compound, symmetry, case, functional, bulk modulus [GPa]
FeRhAl2, P4/mmm, on the lattice of FeCoAl2, SevenNet-0 (machine-learned potential), 316
VRh, Pmma, -, DFT (PBEsol), 257
SrPtBr6, "R-3, rhombohedral", -, AM05, 29
MnNiF6, R-3, -, r2SCAN meta-GGA, 40
Ti3Mo5, P4/mmm, -, EAM (force field), 195
Ba5Sb2OS, "P4/mmm, tetragonal", -, DFT (PBEsol), 39
Sr5Se4Te, "I4/m, tetragonal", -, r2SCAN meta-GGA, 42
ZrNiPdSi2, "I-4m2, tetragonal", -, r2SCAN meta-GGA, 177